Calculated properties

amorphous InGaZnO4 with a low mass density of 4.75 g cm⁻³, Zn atom (bonded to 4 O; 3.40 Å from the defect) at an O vacancy holding two H (charge 0; as two H on metals; the missing O was bonded to 2 In and 1 Zn; nearest metals In at 2.1 Å, In at 2.5 Å, Zn at 2.5 Å, Zn at 2.6 Å and Zn at 3.7 Å)
functional: r2SCAN meta-GGA
remark: not checked against measurements; a learned potential made the glass; with the core hole its sign may differ
initial-state zinc 1s core-electron binding energy minus its mean value in the film without defects: 0.23 eV
ΔEB(Zn 1s, initial state) with respect to the same site in the defect-free cell: 0.15 eV